crystal	system	theory	remark	Zn 1s BE shift (initial state only) vs. mean Zn BE of the defect-free film [eV]	initial-state Zn 1s core-level shift (CLS) from the same atom's binding energy in the pristine structure [eV]
a-InGaZnO4 (low density, 5.24 g/cc)	Zn atom (bonded to 4 O; 3.73 Å from the defect) at interstitial H (charge -1; as a hydroxyl; nearest metals Ga at 2.5 Å, In at 2.6 Å, Zn at 2.8 Å, In at 3.0 Å and In at 3.1 Å)	DFT (r2SCAN)	not checked against measurements; a learned potential made the glass; metals trap two of the electrons, and in HSE06 such forms are almost never as stable as charge +1; without the cell's charged background, about 0.2 eV higher per unit of positive charge; with the core hole its sign may differ	-0.29	-0.05
In-Zn-O in the amorphous phase (In:Zn at. ratio 1:3)	Zn atom (neighbours O at 2.00, 2.02, 2.12 and 2.39 Å; H at 1.62 Å; nearest metal Zn at 2.81 Å; 1.62 Å from the defect) at an O vacancy holding two H (charge 0; as two H on metals; the missing O was bonded to 1 In and 3 Zn; nearest metals Zn at 2.1 Å, Zn at 2.1 Å, Zn at 2.3 Å, In at 2.3 Å and Zn at 3.2 Å)	DFT (r2SCAN)	not checked against measurements; a learned potential made the glass; with the core hole its sign may differ	0.66	0.44
amorphous mixed oxide of indium, gallium and zinc in the atomic proportions 2:2:1	Zn atom (bonded to 4 O; 3.46 Å from the defect) at interstitial H (charge -1; as H on metal; nearest metals Zn at 1.7 Å, Ga at 1.7 Å, Ga at 3.1 Å, Ga at 3.4 Å and Zn at 3.5 Å)	DFT (r2SCAN)	not checked against measurements; a learned potential made the glass; usually not the lowest form at this charge; without the cell's charged background, about 0.2 eV higher per unit of positive charge; with the core hole its sign may differ	0.42	0.27
amorphous mixed oxide of indium, gallium and zinc in the atomic proportions 1:3:6	Zn atom (bonded to 4 O; 3.00 Å from the defect) at an O vacancy (charge 0; the missing O was bonded to 1 In and 2 Zn; nearest metals Zn at 1.6 Å, Zn at 1.7 Å, In at 1.9 Å, Zn at 3.0 Å and Zn at 3.0 Å)	DFT (r2SCAN)	not checked against measurements; a learned potential made the glass; with the core hole its sign may differ	0.07	0.08
In-Zn-O in the amorphous phase (In:Zn at. ratio 1:5)	Zn atom (bonded to 4 O; 3.53 Å from the defect) at interstitial H (charge +1; as a hydroxyl; nearest metals Zn at 2.5 Å, Zn at 2.5 Å, Zn at 2.6 Å, Zn at 2.7 Å and Zn at 2.8 Å)	DFT (r2SCAN)	not checked against measurements; a learned potential made the glass; includes a lasting rearrangement of the glass; without the cell's charged background, about 0.2 eV higher per unit of positive charge; with the core hole its sign may differ	0.69	0.09
amorphous mixed oxide of indium, gallium and zinc in the atomic proportions 3:1:2	Zn atom (bonded to 4 O; 3.32 Å from the defect) at interstitial H (charge +1; as a hydroxyl; nearest metals Zn at 2.5 Å, In at 2.7 Å, Ga at 2.8 Å, Ga at 3.0 Å and In at 3.1 Å)	DFT (r2SCAN)	not checked against measurements; a learned potential made the glass; the structure isn't a minimum in HSE06; without the cell's charged background, about 0.2 eV higher per unit of positive charge; with the core hole its sign may differ	0.20	0.29
amorphous mixed oxide of indium, gallium and zinc in the atomic proportions 1:2:1	Zn atom (bonded to 4 O; 3.82 Å from the defect) at an O vacancy (charge 0; the missing O was bonded to 1 In, 2 Ga and 1 Zn; nearest metals In at 1.4 Å, Ga at 1.8 Å, Zn at 2.5 Å, Ga at 2.5 Å and Ga at 3.5 Å)	DFT (r2SCAN)	not checked against measurements; a learned potential made the glass; with the core hole its sign may differ	0.26	0.10
amorphous mixed oxide of indium, gallium and zinc in the atomic proportions 1:1:4	Zn atom (bonded to 4 O; 3.30 Å from the defect) at an O vacancy holding one H (charge -1; as H on metal; the missing O was bonded to 4 Zn; nearest metals Zn at 1.1 Å, Zn at 1.6 Å, Zn at 2.2 Å, Zn at 3.2 Å and Zn at 3.3 Å)	DFT (r2SCAN)	not checked against measurements; a learned potential made the glass; metals trap two of the electrons, and in HSE06 such forms are almost never as stable as charge +1; includes a lasting rearrangement of the glass; without the cell's charged background, about 0.2 eV higher per unit of positive charge; with the core hole its sign may differ	-0.26	0.04